When a (1 1 0)-oriented surface of NbIr₅Ga₄ (P4/mmm, tetragonal) (8.3 Å film) is calculated with r2SCAN, the mean distance to the nearest neighbour is 2.568 Å, the distance between the film's outermost nuclei is 6.918 Å and the shortest distance between two atoms is 2.462 Å.

When Sn substituting for Pd in VPd3 (Pm-3m) (1 in 24) is calculated with HSE03 (remark: not the ground state; doubtful), the net spin moment of the cell is 15.93 μB.